HISS run on host Zn-O bond close to the interface of an amorphous HfO2 film on amorphous In3GaZn2O8, 0.9 Å into the amorphous HfO2 from interface 1, total charge 0, reaction: among the atoms of Zn-O + HF, a step that breaks O-H and Hf-O and forms Zn-O, O-Hf and O-H (remark: one path at one site in one model; not checked against measurements) finished: energy of the initial state relative to the neutral site alone and HF in the gas = -0.72 eV, energy of the final state relative to the neutral site alone and HF in the gas = -1.35 eV
r2SCAN+rVV10 run on O-vacancy defect near the interface between GeO2 and Ge(001), 0.6 Å into the amorphous GeO2 from interface 1, total charge 0, reaction: Ge-Ge + HF → Ge-F + H-Ge (remark: one path at one site in one model; the bonds that change differ from those named; may include a change elsewhere in the stack; not checked against measurements) finished: energy of the initial state relative to the neutral site alone and HF in the gas = -0.61 eV, energy of the transition state relative to the neutral site alone and HF in the gas = 0.34 eV
RPBE run on a regular Zn-O bond near the interface of amorphous SiO2 on amorphous InGaZnO4 (model 2), 0.1 Å into the amorphous SiO2 from interface 1, total charge 0, reaction: Zn-O + HF → Zn-F + H-O (remark: one path at one site in one model; may include a change elsewhere in the stack; not checked against measurements) finished: energy of the initial state relative to the neutral site alone and HF in the gas = 0.69 eV, energy of the transition state relative to the neutral site alone and HF in the gas = 1.13 eV, energy of the final state relative to the neutral site alone and HF in the gas = 0.18 eV
RPBE run on a regular Si-Si bond near the interface of Si4O5N2 on Si(001), 1.0 Å into the Si from interface 1, total charge 0, reaction: Si-Si + HF → Si-F + H-Si (remark: one path at one site in one model; not checked against measurements) finished: energy of the initial state relative to the neutral site alone and HF in the gas = 0.19 eV, energy of the transition state relative to the neutral site alone and HF in the gas = 1.57 eV, energy of the final state relative to the neutral site alone and HF in the gas = -0.07 eV
r2SCAN run on host Al-O bond close to the interface of an amorphous Al2O3 film on amorphous InGaZn4O7, 1.3 Å into the amorphous Al2O3 from interface 2, total charge 0, reaction: among the atoms of Al-O + HF, a step that breaks Ga-O, In-O, Zn-F, Zn-O, O-Al, O-H, Al-O and Al-O and forms In-O, Zn-O, O-Al, O-H, O-Al, Al-O, Al-F and Al-F (remark: one path at one site in one model; not checked against measurements) finished: energy of the initial state relative to the neutral site alone and HF in the gas = -0.16 eV, energy of the final state relative to the neutral site alone and HF in the gas = 0.24 eV
HISS run on regular Al-O bond near the interface of Al2O3 on As-terminated In0.5Ga0.5As(001), 1.0 Å into the amorphous Al2O3 from interface 1, the upper As-terminated (001) face of In0.5Ga0.5As against Al2O3, total charge 0, reaction: Al-O + HF → Al-F + H-O (remark: one path at one site in one model; the bonds that change differ from those named; not checked against measurements) finished: energy of the initial state relative to the neutral site alone and HF in the gas = -0.11 eV, energy of the transition state relative to the neutral site alone and HF in the gas = 1.05 eV, energy of the final state relative to the neutral site alone and HF in the gas = 0.20 eV
RPBE run on regular Si-N bond near the interface of Si3N4 on the polar faces of GaN, 1.1 Å into the amorphous Si3N4 from interface 2, the N face, (000-1), of GaN against Si3N4, total charge 0, reaction: Si-N + HF → Si-F + H-N (remark: one path at one site in one model; the bonds that change differ from those named; may include a change elsewhere in the stack; not checked against measurements) finished: energy of the initial state relative to the neutral site alone and HF in the gas = 0.07 eV, energy of the transition state relative to the neutral site alone and HF in the gas = 3.20 eV, energy of the final state relative to the neutral site alone and HF in the gas = 0.34 eV
RPBE run on normal Si–Si bond in the vicinity of the Si0.5Ge0.5(001)/SiO2 interface (Si0.5Ge0.5 at the in-plane lattice constant of Si), 1.6 Å into the Si0.5Ge0.5 from interface 1, total charge 0, reaction: Si-Si + HF → Si-F + H-Si (remark: one path at one site in one model; not checked against measurements) finished: energy of the initial state relative to the neutral site alone and HF in the gas = 0.14 eV, energy of the transition state relative to the neutral site alone and HF in the gas = 1.99 eV
HISS run on host Ga-O bond close to the interface of an amorphous HfO2 film on amorphous InGaZnO4, 1.4 Å into the amorphous InGaZnO4 from interface 1, total charge 0, reaction: among the atoms of Ga-O + HF, a step that breaks Ga-O, In-O, In-O, In-O, In-F, In-O, In-O, Zn-O, Zn-O, O-Hf, O-Hf and Hf-O and forms Ga-F, Ga-O, Ga-O, Ga-O, In-O, In-O, In-O, In-O, Zn-O, O-Hf, Hf-O, Hf-O and Hf-H (remark: one path at one site in one model; may include a change elsewhere in the stack; not checked against measurements) finished: energy of the initial state relative to the neutral site alone and HF in the gas = -1.10 eV, energy of the final state relative to the neutral site alone and HF in the gas = 0.14 eV
r2SCAN run on V_O near the m-HfO2(001)/a-SiO2 interface, 2.2 Å into the amorphous SiO2 from interface 1, total charge 0, reaction: among the atoms of Si-Si + HF, a step that breaks Hf-F, O-Si, Si-F, Si-O and Si-H and forms Si-H and Si-F (remark: one path at one site in one model; not checked against measurements) finished: energy of the initial state relative to the neutral site alone and HF in the gas = -3.63 eV, energy of the final state relative to the neutral site alone and HF in the gas = -1.83 eV
HSE06 run on host Hf-O bond close to the interface of an amorphous HfO2 film on amorphous InGa3Zn2O8, 1.6 Å into the amorphous HfO2 from interface 2, total charge 0, reaction: Hf-O + HF → Hf-F + H-O (remark: one path at one site in one model; the start was held apart, and is no minimum; not checked against measurements) finished: energy of the initial state relative to the neutral site alone and HF in the gas = 0.93 eV
HISS run on normal Si–Si bond in the vicinity of the Si0.75Ge0.25(001)/SiO2 interface (Si0.75Ge0.25 at the in-plane lattice constant of Si), 1.6 Å into the Si0.75Ge0.25 from interface 1, total charge 0, reaction: Si-Si + HF → Si-F + H-Si (remark: one path at one site in one model; not checked against measurements) finished: energy of the initial state relative to the neutral site alone and HF in the gas = -0.20 eV, energy of the transition state relative to the neutral site alone and HF in the gas = 2.06 eV
r2SCAN+rVV10 run on a regular Si-O bond near the interface of HfO2/SiO2 on Si0.75Ge0.25(001) strained to Si, 0.5 Å into the amorphous SiO2 from interface 1, the upper (001) face of Si0.75Ge0.25 against SiO2, total charge 0, reaction: Si-O + HF → Si-F + H-O (remark: one path at one site in one model; not checked against measurements) finished: energy of the initial state relative to the neutral site alone and HF in the gas = -0.37 eV, energy of the transition state relative to the neutral site alone and HF in the gas = 0.59 eV, energy of the final state relative to the neutral site alone and HF in the gas = -0.20 eV
HISS run on O vacancy near the interface of SiO2 on 4H-SiC, polar (0001)/(000-1) faces, 5.2 Å into the amorphous SiO2 from interface 1, the Si face, (0001), of 4H-SiC against SiO2, total charge 0, reaction: Si-Si + HF → Si-F + H-Si (remark: one path at one site in one model; not checked against measurements) finished: energy of the initial state relative to the neutral site alone and HF in the gas = -0.11 eV, energy of the transition state relative to the neutral site alone and HF in the gas = 1.52 eV, energy of the final state relative to the neutral site alone and HF in the gas = -2.75 eV
r2SCAN run on host Al-O bond close to the interface of an amorphous Al2O3 film on amorphous In3GaZn2O8, 0.0 Å into the amorphous Al2O3 from interface 1, total charge 0, reaction: among the atoms of Al-O + HF, a step that breaks Zn-O, Zn-O, O-H, O-Al and Al-O and forms Ga-O, Zn-O, Zn-O, Zn-O, O-H and Al-O (remark: one path at one site in one model; may include a change elsewhere in the stack; not checked against measurements) finished: energy of the initial state relative to the neutral site alone and HF in the gas = -0.27 eV, energy of the final state relative to the neutral site alone and HF in the gas = -0.47 eV
HISS run on regular Si-N bond near the interface of Si2N2O on Si(001), 2.2 Å into the amorphous Si2N2O from interface 1, total charge 0, reaction: Si-N + HF → Si-F + H-N (remark: one path at one site in one model; the bonds that change differ from those named; may include a change elsewhere in the stack; not checked against measurements) finished: energy of the initial state relative to the neutral site alone and HF in the gas = 0.98 eV, energy of the final state relative to the neutral site alone and HF in the gas = -1.04 eV
HSE06 run on host Hf-O bond close to the interface of an amorphous HfO2 film on amorphous In2O3, 2.0 Å into the amorphous HfO2 from interface 1, total charge 0, reaction: among the atoms of Hf-O + HF, a step that breaks In-O, In-O, In-O, In-O, In-O, Hf-O, Hf-O, Hf-F, Hf-O, Hf-O and Hf-F and forms In-O, In-O, In-O, In-O, Hf-O, Hf-O, Hf-F, Hf-F, Hf-O and Hf-O (remark: one path at one site in one model; may include a change elsewhere in the stack; not checked against measurements) finished: energy of the initial state relative to the neutral site alone and HF in the gas = -0.87 eV, energy of the final state relative to the neutral site alone and HF in the gas = -0.24 eV
HSE06 run on ordinary Si–Si bond in the vicinity of the interface of nitrided SiO2 with (001) silicon, 1.2 Å into the Si from interface 1, total charge 0, reaction: Si-Si + HF → Si-F + H-Si (remark: one path at one site in one model; not checked against measurements) finished: energy of the initial state relative to the neutral site alone and HF in the gas = -0.21 eV, energy of the transition state relative to the neutral site alone and HF in the gas = 1.47 eV, energy of the final state relative to the neutral site alone and HF in the gas = -0.34 eV